DFT-r2SCAN predicts that oxygen vacancy with incorporated hydrogen near the interface between amorphous HfO$_{2}$ and the amorphous SiO$_{2}$ beneath it (0.8 Å into the amorphous SiO2 from interface 1) (remark: one site in one model; a metastable level in HSE06; the same calculation in HSE06 missed its lab check) has a transition level above valence band of amorphous HfO2 (+1/0) of 3.73 eV.